## Cu$_{4}$Hg$_{2}$Si$_{2}$Te$_{3}$S$_{5}$ in Pm, No. 6
PET-MAD-S 1.6+D3(BJ) (machine-learned potential) results
formation energy: -0.3 eV/atom

## Pd$_{3}$NiSe$_{8}$ in C2/m, No. 12, isolated sheet, number of layers: 1
r2SCAN-L results
remark: doubtful: it includes the strain energy of another functional's geometry
formation energy: -0.2 eV/atom

## RhPt$_{2}$Cu$_{5}$ in I4/mmm, No. 139
AM05 results
remark: doubtful: it includes the strain energy of another functional's geometry
formation energy: 0.0 eV/atom

## GaAs in P4$_{2}$/mnm, No. 136
DFT (PBEsol) results
formation energy: -0.2 eV/atom
measured: GaAs (F-43m): formation enthalpy = -17 kcal/mol (298 K)

## Mg2RuIn in P63/mmc
rev-vdW-DF2 results
remark: doubtful: it includes the strain energy of another functional's geometry
formation energy: 0.0 eV/atom

## PbGe$_{3}$Si$_{14}$C$_{2}$ in Pm, No. 6
PET-MAD-S 1.6 (machine-learned potential) results
formation energy: 0.3 eV/atom

## SnPt$_{2}$Se$_{6}$ in P-31m, No. 162, isolated sheet, number of layers: 1
PET-OMAD-S+D3(BJ) (machine-learned potential) results
formation energy: -0.2 eV/atom

## HfCo$_{4}$Ge$_{6}$ in I-42m, No. 121
DFT (PBEsol) results
formation energy: -0.4 eV/atom

## In$_{5}$GaSe$_{3}$S$_{3}$ in Cm, No. 8, isolated sheet, number of layers: 1
r2SCAN+D3(BJ) results
formation energy: -0.7 eV/atom

## NbCo$_{2}$Ni in R-3m, No. 166
r2SCAN meta-GGA results
remark: doubtful
formation energy: -0.1 eV/atom

## Zr$_{5}$Se$_{2}$S$_{2}$ in C2/m, No. 12
r2SCAN meta-GGA results
formation energy: -1.4 eV/atom

## K3InF4 in R3m
HSE06 hybrid DFT results
formation energy: -2.5 eV/atom

## FeCoNi2 in P-3m1
SevenNet-0 (machine-learned potential) results
formation energy: 0.0 eV/atom

## ZrTiPd$_{2}$ in P4/mmm, No. 123
SevenNet-l3i5 (machine-learned potential) results
formation energy: -0.6 eV/atom

## HfTiCu in I4mm, No. 107
r2SCAN meta-GGA results
formation energy: -0.1 eV/atom

## Ru$_{3}$CuAl$_{4}$ in P4/mmm, No. 123
HSE06 hybrid DFT results
formation energy: -0.8 eV/atom

## Zr$_{8}$PdPt$_{7}$Sn$_{2}$Ge$_{2}$Si$_{4}$ in Cm, No. 8
HSE06 hybrid DFT results
formation energy: -1.2 eV/atom

## SrMg$_{4}$Ag$_{2}$ in P4$_{2}$/mnm, No. 136
PET-MAD-S 1.6 (machine-learned potential) results
formation energy: -0.2 eV/atom

## Ba$_{2}$Pt$_{3}$ in Cmce, No. 64
BEEF-vdW results
remark: doubtful: it includes the strain energy of another functional's geometry
formation energy: -0.8 eV/atom

## Nb3S4 in P-3m1
rVV10 results
formation energy: -1.1 eV/atom

## Cs2U2HfTiTe10 in P2/m
HSE06 hybrid DFT results
remark: doubtful: it includes the strain energy of another functional's geometry
formation energy: -1.1 eV/atom

## PuTa2Rh9 in P-3m1
MS-PBEl results
remark: doubtful: it includes the strain energy of another functional's geometry
formation energy: -0.6 eV/atom

## Sr$_{5}$Au$_{2}$O$_{8}$ in I4/mmm, No. 139
SevenNet-l3i5+D3(BJ) (machine-learned potential) results
formation energy: -2.1 eV/atom

## BaAg2 in P6/mmm
DFT (PBEsol) results
formation energy: -0.2 eV/atom